{"compound": "Cs2MnS2", "space_group": "Ibam", "system": "+1.5% uniaxial strain along [001]", "method": "GGA-PBEsol", "net magnetization [μ_B/atom]": 1.00}